Calculated properties

Formula  Space group  Method  Electrons per atom (filled shells, Nb 4d)  Band centre from the Fermi level (filled shells, Nb 4d) [eV]  Electrons per atom (filled shells, Rh 4d)  Band centre from the Fermi level (filled shells, Rh 4d) [eV]  Electrons per atom (filled shells, Pt 5d)  Band centre from the Fermi level (filled shells, Pt 5d) [eV]
Nb₂Pt₉Rh  #123  r²SCAN  4.0  -4.00  8.3  -1.92  8.9  -3.91